DFT results

orthorhombic Hf5MnZn5Zr in Imm2, No. 44 by GAM => DOS near EF (about ±0.4 eV) 0.477 states/eV per atom
Y2ScZn6Al6 in Fmmm by DFT (LDA) => DOS near EF (about ±0.4 eV) 0.293 states/eV per atom
trigonal S2TiV in P-3m1, No. 164 by DFT (LDA) => DOS near EF (about ±0.4 eV) 0.740 states/eV per atom
Sb5BP6 in C2/m by DFT (r2SCAN) => DOS near EF (about ±0.4 eV) 0.149 states/eV per atom
tetragonal Co4NbTi in P4122, No. 91 by DFT (r2SCAN) (remark: doubtful) => DOS near EF (about ±0.4 eV) 1.108 states/eV per atom, spin polarization around the Fermi energy -11.25 %, largest atomic spin magnetic moment 1.539 Bohr magnetons, ΔE relative to the F-43m configuration -17.33 meV per atom
orthorhombic CGe4La4NSc4 in Cmmm, No. 65, +2.4% axial strain in the [100] direction by DFT (r2SCAN) => DOS near EF (about ±0.4 eV) 0.495 states/eV per atom, energy relative to the unstrained structure 6.966 meV per atom, uniaxial tensile stress (negative in compression) 4.117 GPa
hexagonal Al3NiPdPtZr3 in P-62c, No. 190 by TM => DOS near EF (about ±0.4 eV) 0.486 states/eV per atom
FeSnPb in Ima2, spins alternating (100) planes by rMS-RPBEl => DOS near EF (about ±0.4 eV) 0.771 states/eV per atom, largest atomic spin magnetic moment 2.303 Bohr magnetons
orthorhombic Ta4VW in Pmma, No. 51 by DFT (r2SCAN) => DOS near EF (about ±0.4 eV) 1.177 states/eV per atom, ΔE relative to the Pmmm configuration -4.224 meV per atom
trigonal F9FeTi2 in P-3m1, No. 164 by WC => DOS near EF (about ±0.4 eV) 0.500 states/eV per atom, spin polarization around the Fermi energy -90.90 %, largest atomic spin magnetic moment 3.609 Bohr magnetons
Ba4IrSe6 in R-3c by DFT (LDA) => DOS near EF (about ±0.4 eV) 0.659 states/eV per atom
orthorhombic Re2S2SeTe in Imm2, No. 44 by DFT-PBEsol => DOS near EF (about ±0.4 eV) 0.188 states/eV per atom
trigonal Hf2S8TaW in P3m1, No. 156 by r²SCAN-L => DOS near EF (about ±0.4 eV) 0.316 states/eV per atom
tetragonal Cu2TiZn in P4/mmm, No. 123, lattice fixed to that of MnCu2Zn by hybrid DFT (HSE06) => DOS near EF (about ±0.4 eV) 0.567 states/eV per atom
LaAuZn in Pnma, on the lattice of CaAuZn by AM05 => DOS near EF (about ±0.4 eV) 0.666 states/eV per atom
orthorhombic AlSr6Zn in Cmmm, No. 65 by DFT (r2SCAN) => DOS near EF (about ±0.4 eV) 0.906 states/eV per atom
Hf3TiRh4Si4 in Cc by hybrid DFT (HSE06) => DOS near EF (about ±0.4 eV) 0.496 states/eV per atom
CoSn in P21/c, on the lattice of IrSn by hybrid DFT (HSE06) (remark: doubtful: the average over energy may be far from the value at the Fermi level itself, and can even change the other way) => DOS near EF (about ±0.4 eV) 0.297 states/eV per atom
rhombohedral Hf3S8V in R-3m, No. 166 by DFT-PBEsol => DOS near EF (about ±0.4 eV) 0.335 states/eV per atom, spin polarization around the Fermi energy 74.60 %, largest atomic spin magnetic moment 0.996 Bohr magnetons
monoclinic Mo9Ta2 in C2/m, No. 12, shear strain of +2.25% between the [001] and [010] directions by DFT-PBEsol => DOS near EF (about ±0.4 eV) 0.525 states/eV per atom, energy relative to the unstrained structure 2.680 meV per atom, shear stress σs 2.408 GPa
hexagonal AlCo3U2 in P63/mmc, No. 194 by PBEsol+SOC => DOS near EF (about ±0.4 eV) 1.661 states/eV per atom
MgAl2Nb6C3 in Cm, Cm order with 67% unlike pairs by r²SCAN+D3(BJ) => DOS near EF (about ±0.4 eV) 0.354 states/eV per atom
tetragonal Co2Sn3 in P-4c2, No. 116 by DFT (r2SCAN) => DOS near EF (about ±0.4 eV) 0.491 states/eV per atom
orthorhombic MoNiSi7W3 in Pmm2, No. 25 by optPBE-vdW => DOS near EF (about ±0.4 eV) 0.536 states/eV per atom